DFT results

InGaZnO4 (amorphous, low density, 4.75 g/cm³), Zn atom (neighbours O at 1.92, 1.92, 1.99 and 2.08 Å; nearest metal Ga at 3.04 Å; 3.24 Å from the defect) at interstitial H (charge 0; as H on metal; nearest metals Zn at 1.6 Å, In at 2.1 Å, Zn at 3.2 Å, In at 3.5 Å and Ga at 3.6 Å) | HSE06 on r²SCAN geometries (remark: a learned potential made the glass; the structure isn't a minimum in HSE06; the isotropic part lacks core polarization; this form is never the stable one in HSE06) | isotropic part of the ⁶⁷Zn hyperfine interaction -6.8 MHz | ⁶⁷Zn hyperfine coupling A_xx (smallest-magnitude principal value) -5.5 MHz | intermediate-magnitude principal value of the ⁶⁷Zn hyperfine tensor -6.3 MHz | principal value of A(⁶⁷Zn) with the largest magnitude -8.6 MHz
amorphous ternary oxide containing gallium and zinc in a mole ratio of 1 to 5, Zn atom (neighbours O at 1.97, 1.99, 2.02, 2.13 and 2.25 Å; nearest metal Zn at 2.94 Å; 4.89 Å from the defect) at interstitial H (charge 0; as H on metal; nearest metals Zn at 1.7 Å, Zn at 1.8 Å, Zn at 3.0 Å, Zn at 3.1 Å and Zn at 3.3 Å) | LAK on r²SCAN geometries (remark: a learned potential made the glass; the isotropic part lacks core polarization; this form is never the stable one in HSE06) | isotropic part of the ⁶⁷Zn hyperfine interaction -6.2 MHz | ⁶⁷Zn hyperfine coupling A_xx (smallest-magnitude principal value) -3.4 MHz | intermediate-magnitude principal value of the ⁶⁷Zn hyperfine tensor -7.2 MHz | principal value of A(⁶⁷Zn) with the largest magnitude -8.0 MHz